Computed values

LAK on r²SCAN geometries run on amorphous InGaZnO4, O atom (bonded to 2 In and 2 Ga; to 1 In and 2 Ga without the defect; 3.28 Å from the defect) at interstitial H (charge +1; as a hydroxyl; nearest metals In at 2.6 Å, In at 2.7 Å, Ga at 3.0 Å, Ga at 3.0 Å and Zn at 3.4 Å) (remark: such values missed their lab check; a learned potential made the glass) finished: ¹⁷O NMR quadrupolar coupling parameter C_Q = -2.85 MHz